First-principles data

monoclinic (P21/c) Hf0.5Zr0.5O2 with La on 6.25% of the cation sites, Gd on 6.25% of the cation sites and compensating vacancies on 3.12% of the O sites, stress-free, one quasi-random Hf14Zr14La2Gd2O62 cell by DFT-PBEsol (remark: not checked against measurements) => shortest edge of the pseudocubic cell 5.159 Å, middle edge of the pseudocubic cell 5.236 Å, longest edge of the pseudocubic cell 5.313 Å
BN in F-43m, Mg on B's site next to Si on B's site, charge 0, atom: Mg with 4 N at 1.80 to 1.85 Å, part of the defect by DFT-r2SCAN => Bader charge of Mg (ground state) 1.55 e
alpha-Al2O3 in R-3c, Li on Al's site, net spin 2 μB at charge +2 and 1 μB at charge +1 by HISS (remark: from an extrapolated curve; such values missed their lab check) => relaxation energy (charge +2, from the geometry of charge +1) 1.53 eV, Huang Rhys factor (charge +2, from the geometry of charge +1) 22
Si(111) slab with Cl surface coverage of 3.9 atoms per square nanometre, built from the bare (2×2) surface with adatoms and rest atoms, reaction Cl(g) → Cl(surface), 1.53 nm² supercell by rev-vdW-DF2//r2SCAN+rVV10 (remark: r2SCAN+rVV10 missed its lab check on metals) => mean reaction energy (from zero up to this coverage) -3.97 eV